Simulation summary

Cs2SrCeO4 (P2/m) | r²SCAN shifted to the HSE06 gap | photon energy hν at the 1 per micron onset of direct absorption 4.20 eV | calculated absorption onset relative to the band gap 0.27 eV | photon energy hν at the 10 per micron onset of direct absorption 4.55 eV | α at 589 nm (direct transitions only) 0.00 per μm | ideal solar cell efficiency for a 0.5 μm thick absorber with direct absorption only 0.0 %
mullite-type Bi2Ga4O9 | r²SCAN shifted to the HSE06 gap | photon energy hν at the 1 per micron onset of direct absorption 4.51 eV | calculated absorption onset relative to the band gap 0.26 eV | photon energy hν at the 10 per micron onset of direct absorption 5.06 eV | α at 589 nm (direct transitions only) 0.00 per μm | ideal solar cell efficiency for a 0.5 μm thick absorber with direct absorption only 0.0 %
Cs4HfTe4 (I-42m) | r²SCAN+rVV10 shifted to the HSE06 gap | photon energy hν at the 1 per micron onset of direct absorption 3.11 eV | calculated absorption onset relative to the band gap 0.02 eV | photon energy hν at the 10 per micron onset of direct absorption 3.38 eV | α at 589 nm (direct transitions only) 0.00 per μm | ideal solar cell efficiency for a 0.5 μm thick absorber with direct absorption only 3.3 %
CsAuCl2 (P63/mmc) | r²SCAN+rVV10 shifted to the HSE06 gap | photon energy hν at the 1 per micron onset of direct absorption 5.50 eV | calculated absorption onset relative to the band gap 0.52 eV | photon energy hν at the 10 per micron onset of direct absorption 6.18 eV | α at 589 nm (direct transitions only) 0.00 per μm | ideal solar cell efficiency for a 0.5 μm thick absorber with direct absorption only 0.0 %
C4H5LiO2 (C2/c) | r²SCAN+rVV10 shifted to the HSE06 gap | photon energy hν at the 1 per micron onset of direct absorption 5.19 eV | calculated absorption onset relative to the band gap 0.17 eV | photon energy hν at the 10 per micron onset of direct absorption 5.23 eV | α at 589 nm (direct transitions only) 0.00 per μm | ideal solar cell efficiency for a 0.5 μm thick absorber with direct absorption only 0.0 %
LuBiCl6 (C2) | r²SCAN+rVV10 shifted to the HSE06 gap | photon energy hν at the 1 per micron onset of direct absorption 5.05 eV | calculated absorption onset relative to the band gap 0.04 eV | photon energy hν at the 10 per micron onset of direct absorption 5.10 eV | α at 589 nm (direct transitions only) 0.00 per μm | ideal solar cell efficiency for a 0.5 μm thick absorber with direct absorption only 0.0 %
FrLi3S2 (C2/m) | r²SCAN shifted to the HSE06 gap | photon energy hν at the 1 per micron onset of direct absorption 3.84 eV | calculated absorption onset relative to the band gap 0.08 eV | photon energy hν at the 10 per micron onset of direct absorption 4.55 eV | α at 589 nm (direct transitions only) 0.00 per μm | ideal solar cell efficiency for a 0.5 μm thick absorber with direct absorption only 0.2 %
beta-hafnium oxide phosphate | r²SCAN shifted to the HSE06 gap | photon energy hν at the 1 per micron onset of direct absorption 6.89 eV | calculated absorption onset relative to the band gap 0.16 eV | photon energy hν at the 10 per micron onset of direct absorption 7.05 eV | α at 589 nm (direct transitions only) 0.00 per μm | ideal solar cell efficiency for a 0.5 μm thick absorber with direct absorption only 0.0 %